Computed values

ωB97M-V without VV10//ωB97X-D3(BJ) predicts that gaseous NiH(dmap) (name: (1-dimethylamino-2-propoxo)hydridonickel) (remark: not checked against measurements) has a static electronic polarizability (αxx + αyy + αzz)/3 of 15.4 Å³.

rev-vdW-DF2//r²SCAN+rVV10 gives dicobalt hexacarbonyl tert-butylacetylene adsorbed on bare amorphous InGaZnO4 (coverage 0.86 per nm², intact) (remark: not checked against measurements; one small patch, and a learned potential made the glass) an adsorption energy (negative if bound) of -1.12 eV.

PBE0-D3(BJ) predicts that the gas-phase reaction Hf(OEt)4 + NH3 → Hf(NH2)(OEt)3 + EtOH has a magnitude of the imaginary vibrational frequency at the first-order saddle point of 128 cm⁻¹, a length of the N-H bond being cleaved at the first-order saddle point of 1.553 Å, a length of the Hf-O bond being cleaved at the first-order saddle point of 2.258 Å, a transition-state O-H bond length (bond being formed) of 1.049 Å and a transition-state Hf-N bond length (bond being formed) of 2.209 Å.

r²SCAN-D4//ωB97X-D3(BJ) predicts that the gas-phase dissociation TaCl4(NH2) → TaCl4 + NH2 (remark: not checked against measurements) has a bond dissociation energy at 0 K of 3.61 eV.

r²SCAN gives the F_N–F_N pair in wurtzite GaN (lowest formation energy configuration for each q) (remark: not checked against measurements) a trace of the relaxation volume tensor for q = +2, EF at the VBM of 11.6 Å³, a relaxation volume for q = +2, EF at the CBM of 23.0 Å³, a slope of defect formation energy vs. (001) biaxial tensile strain, charge state +2, Fermi level at VBM of -300 meV/%, a strain sensitivity of the defect formation energy under [100] uniaxial tensile stress, signed minimum over orientations (q = +2, Fermi level at VBM) of -183 meV/% and an upper limit over orientations of the formation energy vs. tensile strain slope, uniaxial stress along [100], charge +2, Fermi energy at the valence band edge of -58 meV/%.

PBEsol predicts that Be/Ti co-substituted wurtzite GaN with cation-site fractions of 12.5% Be and 12.5% Ti (no applied stress, one SQS realization with cell contents Ga36Be6Ti6N48) (remark: not checked against measurements) has an electromechanical coupling coefficient k_t² of 2.9 %.

r²SCAN on r²SCAN+rVV10 geometries gives a Cl atom (bonded to Ga, and to Al of the surface; one of 2 alike) of intact adsorbed GaCl3 on bare NiAl(110) (coverage 1.08 per nm²) (remark: at best metastable, as a reacted form is lower) a ground-state partial charge on Cl from Bader analysis of -0.72 e, an atoms-in-molecules (AIM) charge on Cl with the core vacancy present and its charge counted of -0.08 e and a number of electrons gained by the adsorbate on core-hole formation from Bader analysis, which overestimates the charge transfer of 0.52.

r²SCAN+rVV10 gives the midpoint configuration between AbC AcB and AbC BaC in antiparallel-stacked bilayer ZrSe2 (in-plane lattice strained +4% along both axes, site letters run upward, cations lowercase and anions uppercase) (remark: not checked against measurements) a total energy relative to the AbC AcB stacking of 14.18 meV per unit cell and a van der Waals gap (distance between facing atomic planes) of 3.262 Å.

optB88-vdW//PBE0-D3(BJ) gives the gas-phase reaction cyclo[C(CH2CH3)CH2CH2CH2CH2CH] → cyclo[C(CH2)CH2CH2CH2CH2CH] + CH3 an enthalpy change for the reaction at 298 K of 295.0 kJ/mol.

r²SCAN+rVV10//rev-vdW-DF2 gives N(CH3)2* + O* -> CH3NCH2* + OH* on Cu (111) (remark: the same calculation in rev-vdW-DF2 missed its lab check) a barrier height from the separately adsorbed reactants of 0.97 eV.

r²SCAN on HSE06 geometries gives the Mg_Si–V_N pair in beta-Si3N4 (charge -2, spin 1/2, on the N site with 3 Si at a mean 1.73 Å, about Cs symmetry, nucleus: N with 3 Si at 1.72 to 1.78 Å, 1.78 Å from the atom with the most spin) a CQ(¹⁴N) of -2.29 MHz and a site spin magnetisation (Voronoi-cell integration) of 0.009 electrons.

HISS gives an extra carbon atom in an interstitial position near the SiO2/SiC(11-20) boundary (4H polytype) (4.7 Å into the amorphous SiO2 from interface 1, bonded to 2 O + 1 Si at charge +2, bonded to 1 O + 2 Si at charge -2, Fermi level at the VBM of 4H-SiC, against graphite) (remark: one site in one model; includes a wider rearrangement of the stack; not converged with the cell's size; not checked against measurements) a formation energy (q = +2) of 1.17 eV.